Calculated properties

Al2 N1 P1 (P3m1, trigonal), +1.5% (0001) biaxial strain, out-of-plane dimension fixed
functional: DFT-PBE
calculated VBM–CBM gap: 0.0 eV

rock-salt CaS, biaxial ε<sub>∥</sub> = -1.5%, (001) plane
functional: DFT-PBE
mass density: 2.641 g cm⁻³
⟨d<sub>NN</sub>⟩: 2.811 Å
minimum first-shell coordination distance d<sub>min</sub> of Ca: 2.811 Å
maximum first-shell bond length around calcium: 2.870 Å
lattice strain perpendicular to the (001) planes: 0.582 %
lab value: unstrained CaS (cubic, Fm-3m): density 2.6 g/cm³